Calculated properties

Formula; Symmetry; Case; Functional; Result
inverse perovskite La3InN; -; -; PET-OMAD-S (machine-learned potential); formation enthalpy -0.88 eV atom⁻¹
AgZnAsO4; I-4; +1.5% biaxial strain in the (001) plane, other dimensions held; HSE06+BSE; "binding energy Eb of the lowest-energy direct exciton 0.654 eV; lowest optically allowed excitonic transition energy 2.729 eV; n at 589 nm including e–h interaction 1.935"
AuVO3; Cm; -; DFT (PBEsol); formation enthalpy -1.53 eV atom⁻¹
SrCa3O4; Pm-3m; -; r2SCAN meta-GGA; ε(0) 18.2